DFT results

With DFT-LDA, we obtain for A15 Mo3Ge a N(E) within ~0.4 eV of E_F of 0.497 states/eV per atom.
With DFT (PBEsol), we obtain for ordered PbSi0.5Ge1.5 (Cm) (remark: without LO-TO splitting) a highest Γ-point phonon frequency of 359 cm^-1.
With DFT (PBEsol), we obtain for TiTaCr4 (F-43m) ((110) in-plane biaxial strain of +2%, no out-of-plane cell relaxation) a N(E) within ~0.2 eV of E_F of 0.655 states/eV per atom, an E(ε) − E(0) of 16.90 meV/atom and a mean in-plane stress σ_∥ (positive = tensile) of 9.837 GPa.
With r2SCAN+D3(BJ)-ATM, we obtain for spinel cadmium indate ((110) biaxial strain, ε = +2%) a mean high-frequency relative permittivity of 4.458 and a mean long-wavelength refractive index of 2.111.